Formula  Space group  Theory  Remark  HfZrO4–HfSnO4 mixing energy (P-4m2 endmembers as reference) [meV per atom]
tetragonal Hf2O8SnZr  I-42m  DFT (LDA)  doubtful: it includes the strain energy of another functional's geometry  -10.13